Calculations on the gas-phase reaction HfF4 + HCl → HfClF3 + HF with r2SCAN-D4//ωB97X-D3(BJ) (remark: the same calculation in ωB97M-V missed its lab check on transition metals' reaction enthalpies) yield a ΔH_rxn at 298 K of 24.3 kJ mol⁻¹.